DFT results

r²SCAN run on Ga2TaO3 (P-1, #2) finished: cell volume per atom = 15 Å^3/atom
r²SCAN run on Y2TiAl (Pmma, #51) finished: cell volume per atom = 25 Å^3/atom
r²SCAN+rVV10 run on AgGa2As (P3, #143) finished: cell volume per atom = 20 Å^3/atom
r²SCAN+U run on CaTiP2O6 (P-1) finished: cell volume per atom = 13 Å^3/atom
r²SCAN+rVV10 run on Ta3Te5 (C2/m, #12) finished: cell volume per atom = 27 Å^3/atom
r²SCAN+rVV10 run on CuAu5Se3 (P21/m, #11) finished: cell volume per atom = 21 Å^3/atom
r²SCAN run on Cr4AlB4 (Immm), no spin finished: cell volume per atom = 9 Å^3/atom
r²SCAN run on SrZnTe2 (Cc, #9), spin-paired calculation finished: cell volume per atom = 33 Å^3/atom
r²SCAN run on La2AlWN5 (P42/mbc, #135) finished: cell volume per atom = 13 Å^3/atom
r²SCAN+rVV10 run on Ca2MoSe3 (P-1, #2) finished: cell volume per atom = 24 Å^3/atom
r²SCAN run on Co2SbTe (P-6m2, #187) finished: cell volume per atom = 18 Å^3/atom
r²SCAN run on SrLa3Mn3AlSi4B12 (P1) finished: cell volume per atom = 14 Å^3/atom